Computed values

Compound	Case	Functional	Remark	E$_{des}$ of the etch product [eV]
α-AlF$_{3}$(01$\bar{1}$2) with an added AlF$_{3}$ monomer	reaction Al(Me2amd)2* + F* → AlF(Me2amd)2(g) (Me2amd = N,N'-dimethylacetamidinate) at the added Al atom (originally bonded to 5 F), surface unit cell of 1.92 nm²	ωB97M-V//r²SCAN+rVV10	not checked against measurements; a state may be metastable	3.82
clean wurtzite ZnO(10$\bar{1}$0) surface	reaction ZnCl2(py)2* + 2 H* (on O) → Zn vacancy holding 2 H + ZnCl2(py)2(g) (py = pyridine) at a top Zn atom (originally bonded to 3 O), surface unit cell of 1.34 nm²	r²SCAN+rVV10	not checked against measurements; a state may be metastable	3.26
amorphous-state AlOF	reaction Al(C2H5)* + 2 F* → Al vacancy + AlF2(C2H5)(g) at a top Al atom (originally bonded to 4 F and 2 O), reconstructed surface, 1.39 nm² cell	ωB97M-V//r²SCAN+rVV10	not checked against measurements; one site of one small amorphous model	5.10
CoCl2(10-14)	reaction Co(OCH3)2* → Co vacancy + Co(OCH3)2(g) at a top Co atom (originally bonded to 5 Cl), 1.49 nm² cell	r²SCAN+rVV10	not checked against measurements	3.47
amorphous Al$_{2}$O$_{3}$ (7.2 F nm⁻²)	reaction Al(hfac)* + 2 F* → Al vacancy + AlF2(hfac)(g) at a top Al atom (originally bonded to 2 O and 2 F), surface unit cell of 1.11 nm²	rev-vdW-DF2//r²SCAN+rVV10	not checked against measurements; one patch of a glass that a learned potential made; the surface is metastable, as it has a lower form	2.41
fivefold-coordinated site on ScF$_{3}$(100)	reaction Sc(NMe2)2* + F* → Sc vacancy + ScF(NMe2)2(g) at a top Sc atom (originally bonded to 5 F), surface unit cell of 1.62 nm²	ωB97M-V//r²SCAN+rVV10	not checked against measurements; a state may be metastable; the vacancy's form may be peculiar to r2SCAN+rVV10	5.52
amorphous-state HfF$_{4}$	reaction Hf(CH3)2* + 2 F* → Hf vacancy + HfF2(CH3)2(g) at a top Hf atom (originally bonded to 6 F), surface unit cell of 1.39 nm²	ωB97M-V//r²SCAN+rVV10	not checked against measurements; one site of one small amorphous model	2.94
(111)-oriented bixbyite Y$_{2}$O$_{3}$ with a clean surface	reaction YCl3(py)* + 3 H* (on O) → Y vacancy holding 3 H + YCl3(py)(g) (py = pyridine) at a top Y atom (originally bonded to 5 O), surface unit cell of 1.94 nm²	HSE06-D3(BJ)//r²SCAN+rVV10	not checked against measurements; a state may be metastable	5.68
ZrF$_{4}$ (β polymorph), (100) surface	reaction Zr(acac)3* + F* → Zr vacancy + ZrF(acac)3(g) at a top Zr atom (originally bonded to 6 F), surface unit cell of 1.54 nm²	rev-vdW-DF2//r²SCAN+rVV10	not checked against measurements; a state may be metastable; crowded by its periodic images	3.18
(01$\bar{1}$2) GaF$_{3}$ with one additional GaF$_{3}$ unit	reaction Ga(acac)3* → Ga(acac)3(g) at the added Ga atom (originally bonded to 6 F), surface unit cell of 2.01 nm²	rev-vdW-DF2//r²SCAN+rVV10	not checked against measurements; a state may be metastable; crowded by its periodic images	2.12
fluorinated In$_{2}$O$_{3}$(111) surface of the bixbyite phase at a F coverage of 3.4 nm⁻²	reaction In(acac)2* + F* → In vacancy + InF(acac)2(g) at a top In atom (originally bonded to 3 O and 3 F), surface unit cell of 1.78 nm²	RPBE//r²SCAN+rVV10	not checked against measurements; a state may be metastable	0.87
ZrF$_{4}$ (β polymorph), ($\bar{1}$11) surface	reaction Zr(C2H5)* + 3 F* → Zr vacancy + ZrF3(C2H5)(g) at a top Zr atom (originally bonded to 6 F), surface unit cell of 1.80 nm²	rev-vdW-DF2//r²SCAN+rVV10	not checked against measurements	2.05
NiCl2(10-14) with one added NiCl2 unit	reaction Ni(CH3)2* → Ni(CH3)2(g) at the added Ni atom (originally bonded to 4 Cl), 1.44 nm² cell	r²SCAN+rVV10	not checked against measurements; another spin state is close in energy	1.95
Co(0001) with an adatom	reaction Co(Me2amd)* → Co(Me2amd)(g) (Me2amd = N,N'-dimethylacetamidinate) at the added Co atom (originally bonded to 3 Co), 1.31 nm² cell	r²SCAN+rVV10	not checked against measurements; a state may be metastable	4.70
m-ZrO$_{2}$($\bar{1}$11) fluorinated to 18.0 F per nm²	reaction Zr(OCH3)2* + 2 F* → Zr vacancy + ZrF2(OCH3)2(g) at a top Zr atom (originally bonded to already come out onto the surface, 6.4 Å from its site, and has 6 F), reconstructed surface, 1.33 nm² cell	RPBE//r²SCAN+rVV10	not checked against measurements; includes a rearrangement of the surface; the surface has many rebuilt forms, and lower ones may exist; the surface is metastable, as it has a lower form	-1.25
(100) surface of LiF	reaction Li(NH3)* + F* → Li vacancy + LiF(NH3)(g) at a top Li atom (originally bonded to 5 F), surface unit cell of 1.18 nm²	ωB97M-V//r²SCAN+rVV10	not checked against measurements	3.57
amorphous HfO2 with 6.7 F per nm²	reaction Hf(CH3)4* → Hf vacancy + Hf(CH3)4(g) at a top Hf atom (originally bonded to 5 F and 1 O), 1.19 nm² cell	r²SCAN+rVV10	not checked against measurements; a state may be metastable; one patch of a glass that a learned potential made; the surface is metastable, as it has a lower form	2.92
(01$\bar{1}$2) surface of InF$_{3}$	reaction InI3* → In vacancy + InI3(g) at a top In atom (originally bonded to 6 F), surface unit cell of 1.17 nm²	r²SCAN+rVV10	not checked against measurements; a state may be metastable	2.72
(010) surface of YF$_{3}$	reaction Y(hfac)* + 2 F* → Y vacancy + YF2(hfac)(g) at a top Y atom (originally bonded to 8 F), surface unit cell of 1.66 nm²	rev-vdW-DF2//r²SCAN+rVV10	not checked against measurements	4.95
(001) surface of SnF$_{4}$	reaction SnI* + 3 F* → Sn vacancy + SnF3I(g) at a top Sn atom (originally bonded to 6 F), surface unit cell of 1.65 nm²	RPBE//r²SCAN+rVV10	not checked against measurements	1.21
(111) surface of CdF$_{2}$	reaction Cd* + 2 F* → Cd vacancy + CdF2(g) at a top Cd atom (originally bonded to 7 F), surface unit cell of 1.50 nm²	HSE06-D3(BJ)//r²SCAN+rVV10	not checked against measurements	4.23
(10$\bar{1}$0) surface of LaCl$_{3}$	reaction La(NH3)* + 3 Cl* → La vacancy + LaCl3(NH3)(g) at a top La atom (originally bonded to 8 Cl), surface unit cell of 1.96 nm²	r²SCAN+rVV10	not checked against measurements	4.90
adatom-bearing Ir(111)	reaction Ir(acac)2* → Ir(acac)2(g) at the added Ir atom (originally bonded to 3 Ir), surface unit cell of 1.59 nm²	r²SCAN+rVV10	not checked against measurements	4.11
(110) surface of MgF$_{2}$	reaction MgH2* → Mg vacancy + MgH2(g) at a top Mg atom (originally bonded to 5 F), surface unit cell of 1.58 nm²	ωB97M-V//r²SCAN+rVV10	not checked against measurements	4.24